Computed values

compound & space group & system & method & change in the relaxation volume on pairing [Å³] & largest displacement of a host atom [Å] & Bader charge of Al [e] & shortest Al-Mo distance [Å] & displacement of Al off the lattice site [Å] & Bader charge of Cl [e] \\
\hline
Mo & Im-3m & Al-Cl pair (Al on Mo's site and Cl on Mo's site), 108-site supercell, 3.07 Å apart, on lattice sites 2.73 Å apart, sharing no host neighbours & r²SCAN & 0.8 & 0.08 & 0.90 & 2.75 & 0.01 & -0.80 \\